{"compound": "silicon-I", "system": "substitutional Ni, charge -2, spin 1, about C3v symmetry, nucleus: Si with 4 Si at 2.36 to 2.37 Å, 3.8 Å from the atom with the most spin, mean of 6 alike", "method": "PBEsol on HSE06 geometries", "net spin on the atom (in its Voronoi cell) [electrons]": 0.040}
{"compound": "β-Si3N4", "space_group": "P63/m", "system": "S on N's site, charge -2, spin 1/2, on the N site with 3 Si at a mean 1.74 Å, about C1 symmetry, nucleus: Si with 3 N at 1.80 to 1.87 Å, 1 S at 2.22 Å and 1 Si at 2.44 Å, 2.87 Å from the atom with the most spin", "method": "DD-PBE0 on HSE06 geometries", "remark": "this charge is never the stable one", "net spin on the atom (in its Voronoi cell) [electrons]": 0.122}